Simulation summary

supported Zn_3 cluster on bare ZrN(100), lowest-energy isomer identified, without surface reaction | RPBE (remark: the same calculation in r2SCAN+rVV10 missed its lab check; the program warned about an electronic state) | dissociation energy for loss of one atom as an isolated adatom: 0.32 eV
6-atom Au cluster on CH3-covered Si(111) with full coverage of one CH3 on each top-layer Si atom, lowest-energy isomer identified, without surface reaction | GGA-PBEsol (remark: the same calculation in r2SCAN+rVV10 missed its lab check; may include a change of the surface itself; an atom lies within the surface; includes the cost of raising sunken adatoms to the surface; the intact adatom is only metastable; a larger cell may hold a lower, longer shape; rests on an intact structure that is metastable against reacting with the surface) | dissociation energy for loss of one atom as an isolated adatom: 2.32 eV